{"compound": "V on W's site in amorphous W36Si14N50", "system": "mean over sites", "method": "r²SCAN", "remark": "a learned potential made the glass", "Bader charge on the V atom [e]": 1.36, "volume enclosed by the zero-flux surfaces around V [Å³]": 9.8, "magnetic moment of V [μB]": 0.8, "nearest-neighbour distance from V [Å]": 1.99}
{"compound": "IrO2", "space_group": "P42/mnm", "system": "vacancy-assisted vanadium migration, on Ir's site, paired with a vacancy of Ir", "method": "r²SCAN", "QB(V, TS) from Bader charge analysis [e]": 2.26, "local magnetic moment on V in the transition state [μB]": 0.02, "saddle-point relaxation volume [Å³]": 0.3, "d_min(V-O) at the TS [Å]": 1.69}
{"compound": "V atom dissolved interstitially in amorphous Ni50Ta50", "system": "relaxed from the largest voids, mean over sites", "method": "r²SCAN", "remark": "a learned potential made the glass", "Bader partial charge of vanadium at rest, not at the saddle point [e]": 0.52, "volume of the Bader basin of V at its resting site [Å³]": 11.6, "V magmom, relaxed site [μB]": 0.7, "distance from V to its nearest neighbor at rest [Å]": 2.40}
{"compound": "(101) face of alpha-cristobalite SiO2 carrying 4.9 hydroxyls per square nanometre as single silanols", "system": "V atom (in Cl2H2O2V; bonded to 2 O and 2 Cl, and to O of the surface) of the adsorbed product of the step O-VOCl2* + H2O → O-VCl2(OH)2* (earlier: VOCl3 binds at O-H and loses Cl as HCl), coverage 0.61 per nm²", "method": "r2SCAN on r2SCAN+rVV10 geometries", "remark": "the product may have lower forms; less sure, as electrons probably drifted into a level that the hole pulls down", "q_Bader(V) with the core hole (hole charge included) [e]": 1.86, "Bader electrons gained by the adsorbate upon core-hole creation (overestimates the charge transfer)": 0.45}
{"compound": "Ni2Si", "space_group": "Pnma", "system": "V migration by the vacancy mechanism, on Ni's site, paired with a vacancy of Ni, axes b < a < c", "method": "r²SCAN", "QB(V, TS) from Bader charge analysis [e]": 0.96, "local magnetic moment on V in the transition state [μB]": 1.30, "saddle-point relaxation volume [Å³]": 3.0, "d_min(V-Si) at the TS [Å]": 2.39, "d_min(V-Ni) at the TS [Å]": 2.54}
{"compound": "IrSi", "space_group": "Pnma", "system": "vanadium interstitial migration, axes b < a < c", "method": "r²SCAN", "QB(V, TS) from Bader charge analysis [e]": 1.24, "local magnetic moment on V in the transition state [μB]": 0.89, "saddle-point relaxation volume [Å³]": 17.9, "d_min(V-Si) at the TS [Å]": 2.34, "d_min(V-Ir) at the TS [Å]": 2.34}
{"compound": "VN", "space_group": "Fm-3m", "method": "r²SCAN", "net Bader charge of V on the site with 6 N nearest neighbors [e]": 1.69, "net Bader charge of N on the site with 6 V nearest neighbors [e]": -1.69}
{"compound": "V atom dissolved interstitially in amorphous Mo2C", "system": "relaxed from the largest voids, mean over sites", "method": "r²SCAN", "remark": "a learned potential made the glass", "Bader partial charge of vanadium at the transition state of the lowest-activation-energy hop [e]": 0.87, "volume assigned to vanadium by Bader partitioning at the transition state of the lowest-activation-energy hop [Å³]": 10.0, "local magnetic moment of V at the transition state of the lowest-barrier jump [μB]": 0, "minimum V–neighbour separation at the saddle point of the most facile hop [Å]": 2.04}
{"compound": "V atom dissolved interstitially in amorphous Si3N4", "system": "charge 0, mean over cells' lowest sites", "method": "r²SCAN", "remark": "a learned potential made the glass; the guest binds to a flaw of the glass in some cells", "Bader charge on the V atom [e]": 1.36, "total magnetisation [μB]": 2.5}